PET-OMat-S (machine-learned potential) predicts that a neutral Cd-site vacancy (V_Cd) in ordered Cd0.5Mg0.5S (space group P3m1) (36-atom supercell, referenced to the pure elements) has a formation energy of 4.02 eV.
rev-vdW-DF2 gives LaThRu6B4 (space group P6/mmm) a calculated VBM–CBM gap of 0.00 eV.
HSEsol predicts that a Ti-on-In substitution (Ti_In) (site 1 of 3) in ordered In0.375Al0.625N (space group Pm) (1 of 6 replaced) has a calculated largest energy gap near the Fermi level of 2.283 eV, a calculated ε(lowest unoccupied) − ε(highest occupied) of 0.397 eV, a total magnetic moment per cell of 1 Bohr magnetons and a maximum spin magnetic moment on a single atom of 0.660 Bohr magnetons.
r2SCAN meta-GGA predicts that hcp strontium (10-10) (space group P63/mmc) (slab thickness = 7.2 Å) (remark: doubtful) has a near-Fermi-level density of states (DOS, window half-width ≈ 0.2 eV) of 1.323 states/eV per atom.
r2SCAN meta-GGA gives a neutral S antisite on the Se site (S_Se) in ordered MoS1.75Se0.25 (space group P3m1) (48-atom supercell, referenced to the pure elements) (remark: doubtful: it includes the strain energy of another functional's geometry) a formation energy of -0.56 eV.
GGA-PBEsol gives potassium aluminum tetrafluoride (space group P4/mbm) a relative permittivity εr (electronic contribution, averaged over directions) of 2.012, a directionally averaged long-wavelength refractive index of 1.418 and an extraordinary minus ordinary refractive index of -0.012.
DFT-LDA predicts that a neutral Ta-site vacancy (V_Ta) in Ba3SrTa2O9 (space group P-3m1) (calculated in a cell of 30 atoms) has a calculated largest energy gap near the Fermi level of 2.088 eV and a calculated ε(lowest unoccupied) − ε(highest occupied) of 0.000 eV.
PBE+D3(BJ) predicts that a two-dimensional (2D) nanosheet of ordered W0.5Mo0.5Te2 (space group Pmn21) (N = 4 layers) has a cleaving energy of 0.59 J/m².